r2SCAN + SOC gives SnSi2S6 [C2/c] a r2SCAN gap with the coupling of 2.04 eV.